Simulation summary

## homoepitaxial growth of Pd on Pd(100) at 350 K with a flux of 0.05 ML s⁻¹
PBE barriers and bonds in kinetic Monte Carlo results
log10 of the number of islands per cm²: 13.03
seed-layer fraction not covered at 1 monolayers: 14.7 %

## Pd(100) strained by +2% and exposed to Ag at a flux of 12 ML/s at 400 K
PBE barriers and bonds in kinetic Monte Carlo results
log10 of the number of islands per cm²: 12.57
seed-layer fraction not covered at 1 monolayers: 3.65 %

## Au film deposited at 0.02 ML/s on the Pd(100) substrate held at 300 K
PBE barriers and bonds in kinetic Monte Carlo results
log10 of the number of islands per cm²: 12.73
seed-layer fraction not covered at 1 monolayers: 3.70 %

## homoepitaxial growth of Ag on Ag(100) at 285 K with a flux of 0.1 ML s⁻¹
PBE barriers and bonds in kinetic Monte Carlo results
log10 of the number of islands per cm²: 12.44
seed-layer fraction not covered at 1 monolayers: 8.78 %

## homoepitaxial growth of Rh on Rh(100) at 670 K with a flux of 0.5 ML s⁻¹
PBE barriers and bonds in kinetic Monte Carlo results
log10 of the number of islands per cm²: 12.32
seed-layer fraction not covered at 1 monolayers: 7.09 %

## −2%-strained Al(100) surface at 270 K under an incident Al flux of 0.05 ML/s
PBE barriers and bonds in kinetic Monte Carlo results
log10 of the number of islands per cm²: 12.87
seed-layer fraction not covered at 1 monolayers: 8.56 %